Simulation summary

HSE06 hybrid DFT gives the (01-12) Sn3Sr9O2 surface (P-3m1, trigonal) (half a plane of Sr termination above Sr3Sn3O2, from the bulk band edges) an ionization potential of 2.03 eV.